First-principles data

La4Al3O10 [I4/mmm]; r2SCAN; elongation ratio of the Wulff shape 1; flatness of the equilibrium crystal shape 1.32; mean surface energy of the equilibrium morphology 1.22 J m-2; E_f of a 5 nm nanoparticle -3.406 eV/atom; sphericity of the Wulff shape 0.92; proportion of the equilibrium crystal habit covered by {001} faces 29 %
α2-Ti3Al; PBEsol; net magnetic moment μ 0.00 Bohr magnetons per atom
Mg8Ga11Sn8As27 [No. 119]; r2SCAN+rVV10; crystal density 4.78 g cm⁻³; atomization energy per atom 3.30 eV/atom
Hg2SnS4 [No. 82], (101) slab; r2SCAN+rVV10 (remark: may be polar); surface energy γ 0.54 J m-2